Simulation summary

Crystal	Space group	System	Functional	Remark	Result
monoclinic ordered Zr₀.₈Ti₀.₂N	C2/m, monoclinic	(001) plane strained biaxially by +1.5%	PBE	-	longest distance from Ti to its first shell of neighbours 2.252 Å; strain normal to the (001) plane -0.919 %
RuNb4VN6	P3m1	-	PBEsol	-	density 8.379 g/cm³; mean distance to the nearest neighbour 2.129 Å; lattice constant a 3.102 Å; lattice constant c 14.45 Å; mean distance from the Ru site to its 6 nearest neighbours 2.116 Å
tetragonal K₂Na₂OI₂	I4/mmm, tetragonal	under 2 GPa	HSE06@PBE	-	calculated band gap 3.10 eV
ordered W₀.₅Mo₀.₅O₃	-	nanosheet, strained +2% along both in-plane axes	HSE06	-	calculated smallest direct gap 1.752 eV
triclinic CdHgZn₂S₄	P1, triclinic	P1-ordered, unlike-pair fraction 58%	PBEsol	-	density 5.394 g/cm³; mean distance to the nearest neighbour 2.374 Å; lattice constant a 6.881 Å; lattice constant b 7.917 Å; lattice constant c 7.918 Å
orthorhombic CsLuHf₂O₆	Pmm2, orthorhombic	-	MACE-MPA-0 (machine-learned potential)	-	lowest optical phonon at the zone centre (negative if imaginary) -28.09 cm⁻¹
monoclinic BaPbN₂C₂S₂Cl₂	Pm, monoclinic	under uniaxial strain of -2.4% in the [010] direction	WC	-	energy relative to the unstrained cell 1.107 meV/atom; uniaxial stress, positive in tension -0.677 GPa
hexagonal SnVS₄	P6̄m2, hexagonal	-	LDA	-	density of states within about 0.2 eV of the Fermi level 0.630 states/eV per atom; largest spin moment on one atom 0.001 μB
cubic Cs₃As	Fm3̄m, cubic	under 2 GPa	LDA	-	lattice constant a 8.223 Å; density 5.659 g/cm³; mean distance to the nearest neighbour 3.561 Å; mean distance from the As site to its 8 nearest neighbours 3.561 Å
FeCoF4	Cmmm	-2.4% uniaxial strain along [010]	PBE	-	volume 12.1 Å³ per atom
cubic ZnS	-	(001) plane strained biaxially by -2.4%	PET-OMat-S+D3(BJ) (machine-learned potential)	-	energy relative to the unstrained cell 6.723 meV/atom; mean in-plane stress, positive in tension -2.372 GPa
orthorhombic V₂SnPbH₂	Pmm2, orthorhombic	-	PET-OMat-S (machine-learned potential)	-	formation energy 0.14 eV per atom
trigonal WMoSeTe₃	P3m1, trigonal	(0001) plane strained biaxially by -3%	HSE06@PBE	-	calculated smallest direct gap 1.419 eV
monoclinic Ti₄CN₃	C2/m, monoclinic	-	MACE-MPA-0 (machine-learned potential)	-	lowest optical phonon at the zone centre (negative if imaginary) 175.7 cm⁻¹
tetragonal Li₂Mg₃As₂S	P4/mmm, tetragonal	-	PBEsol	doubtful: it includes the strain energy of another functional's geometry	formation energy -0.80 eV per atom
cubic Pb₂HfTiO₆	Fm3̄m, cubic	-	MACE-MPA-0 (machine-learned potential)	-	shear modulus (Hill average) 42.18 GPa; Young's modulus (Hill average) 117.0 GPa; elastic constant C11 294.5 GPa; elastic constant C12 112.9 GPa; elastic constant C44 23.79 GPa; Poisson's ratio (Hill average) 0.388
hexagonal Y₂CoSb₂	P6₃/mmc, hexagonal	-	PBE	-	largest spin moment on one atom 0.980 μB
trigonal Rb₂ZnNiCl₆	P3̄m1, trigonal	-	HSE06	-	calculated band gap 4.27 eV
NbMo	Pm-3m	-	MACE-MPA-0 (machine-learned potential)	-	shear modulus (Hill average) 70.80 GPa; Young's modulus (Hill average) 194.4 GPa; energy relative to the R-3m structure -359.8 meV/atom; Poisson's ratio (Hill average) 0.373; longitudinal speed of sound in a polycrystal 6.130 km/s; transverse speed of sound in a polycrystal 2.763 km/s
orthorhombic SrNbO₃	Pnma, orthorhombic	-	revTPSS	-	calculated band gap 0.00 eV
tetragonal Lu₂CuGa₈	P4/mmm, tetragonal	-	PBE	-	volume 18.3 Å³ per atom
rhombohedral Ti₄CrC₅	R3̄m, rhombohedral	(0001) plane strained biaxially by -1%	PBE	-	volume 9.6 Å³ per atom
Zr₂TlC MAX phase	-	(112̄0) plane strained biaxially by -3%	PBEsol	-	strain normal to the (11-20) plane 1.765 %
beta-TiBr₃	-	(0001) plane strained biaxially by +3.6%	PBE	-	largest spin moment on one atom 0.171 μB
orthorhombic GaB₃SbAs₃	Ima2, orthorhombic	Cm-ordered, unlike-pair fraction 42%	MACE-MPA-0 (machine-learned potential)	-	volume 17.1 Å³ per atom
rhombohedral ordered Ge₀.₄Si₀.₆	R3m, rhombohedral	(0001) plane strained biaxially by -2.4%	Tersoff (force field)	-	energy relative to the unstrained cell 15.92 meV/atom; mean in-plane stress, positive in tension -5.198 GPa
rhombohedral ScInO₃	R3c, rhombohedral	-	r2SCAN	-	volume 12.2 Å³ per atom
trigonal Ca₆O₄SeS	P3̄m1, trigonal	-	PBE+D3(BJ)	-	volume 16.9 Å³ per atom
rhombohedral BiFe₂AlO₆	R3, rhombohedral	(0001) plane strained biaxially by -1.6%	PBE	-	lattice constant a 5.173 Å; lattice constant c 14.38 Å; density 6.629 g/cm³; mean distance to the nearest neighbour 1.970 Å; shortest distance from Al to its first shell of neighbours 1.946 Å; longest distance from Al to its first shell of neighbours 1.947 Å
SnSi5C6	P3m1	-4.5% uniaxial strain along [0001], other dimensions held	GFN1-xTB (tight binding)	-	energy relative to the unstrained cell 33.22 meV/atom; uniaxial stress, positive in tension -21.09 GPa
tetragonal Mn₂PCl	P4mm, tetragonal	-	PBE	-	largest spin moment on one atom 3.283 μB
tetragonal NiCu₈Sb₃	I4̄m2, tetragonal	under uniaxial strain of -1% in the [001] direction	PBEsol	-	density of states within about 0.4 eV of the Fermi level 0.370 states/eV per atom; energy relative to the unstrained cell 0.525 meV/atom; uniaxial stress, positive in tension -0.996 GPa